DFT (LDA) gives a neutral O vacancy (1-fold site) in Ga3PO7 in R3m (33-atom cell, from the pure elements) a formation energy of 5.35 eV.
PET-OMat-S (machine-learned potential) gives the (10-10) surface of L11 PtCu in R-3m (3.9 Å film) a surface energy of 1.76 J/m2.
DFT (r2SCAN) predicts that a RuNiSi$_2$(100) slab in Pmn2$_1$, No. 31 (9.0 Å thick layer) has a mean distance to the nearest neighbour of 2.301 Å, a distance between the film's outermost nuclei of 7.430 Å and a shortest distance between two atoms of 2.235 Å.
r2SCAN+SOC gives Ti$_4$Nb$_2$C$_3$N$_3$ in Pm, No. 6 a density of states within about 0.4 eV of the Fermi level of 0.315 states/eV per atom.
DFT-PBE gives a sheet of MoReS$_4$ in Cm, No. 8 (1L) a work function of 4.49 eV.
DFT-PBE gives Li$_4$Mg$_3$Bi in Im-3m, No. 229 a volume of 20.5 Å³/atom.
DFT-PBE gives HfCoSi in F-43m, No. 216 a volume of 16.1 Å³/atom.
PET-OMat-S (machine-learned potential) predicts that CoPd3Ni2 in C2/m has a lowest optical phonon at the zone centre (negative if imaginary) of 67.32 cm⁻¹.
HSE06@PBE gives β-yttrium disilicate in C2/m, No. 12 a calculated band gap of 6.57 eV.
DFT (r2SCAN) predicts that the (010) surface of TiSiN2O in Cc (11.6 Å film) has an ionization potential of 5.37 eV.
DFT-PBE predicts that Pd$_2$InSb in Pmn2$_1$, No. 31 has a density of states within about 0.2 eV of the Fermi level of 0.271 states/eV per atom.
revTPSS predicts that RbKS$_3$ in Cmc2$_1$, No. 36 has a hole mass (harmonic mean over directions) of 3.087 m_e.
DFT-PBE gives ordered Na$_{0.5}$Li$_{0.5}$NbO$_3$ in R3, No. 146 a calculated band gap of 3.18 eV.
HSE06@PBE predicts that a GeSi$_5$(010) slab in Imm2, No. 44 (H-terminated 17.4 Å slab) has a calculated smallest direct gap of 1.419 eV.
DFT (r2SCAN) gives CrGaS2Br2 in Pmm2 a largest spin moment on one atom of 2.794 μB.
DFT-PBEsol gives the (010) surface of PdNiGe2 in Pmc21 (12.0 Å film) a surface energy of 1.69 J/m2.